First-principles data

| formula | space group | functional | remark | ratio of bulk modulus to shear modulus | longitudinal speed of sound [km/s] | v_t [km/s] | Debye sound velocity v_D [km/s] | Debye temp. [K] | κ_L,min [W/m-K] |
|---|---|---|---|---|---|---|---|---|---|
| Ni2InAs | Pbcm | DFT-r2SCAN | metallic, and in good metals electrons carry most of the heat | 3.04 | 4.76 | 2.28 | 2.56 | 306 | 0.84 |